{"formula": "CaZnPb", "sg": "P63mc", "case": "at 0.5 GPa", "xc": "PBEsol+D3(BJ)", "average volume per atom [Å^3/atom]": 22.5}
{"formula": "Pb3S2I2", "sg": "C2/m", "xc": "rev-vdW-DF2", "average volume per atom [Å^3/atom]": 34.2}